{"compound": "clean monoclinic ZrO₂(-111)", "system": "ordered monolayer of the sulfonic acid C6H6O3S (R-SO3H → RSO3* + H*, R = phenyl, H* on a surface anion)", "method": "BEEF-vdW on rev-vdW-DF2 geometries", "remark": "this kind of calculation missed its lab check", "more stable of the coverages 2.25 and 4.51 by energy per molecule [molecules/nm²]": 2.25}